First-principles data

## interstitial H in amorphous InGaZnO4 (cooled at 3 K/ps), charge +1, as a hydroxyl whose O is bonded to Ga at 1.85 Å, Ga at 2.14 Å, with the next O 1.79 Å from H
r2SCAN results
remark: a learned potential made the glass; this method's wavenumbers just missed their lab check
calculated harmonic O-H stretch frequency: 3205 cm^-1
r(O–H): 0.992 Å
H Bader charge: 0.62 e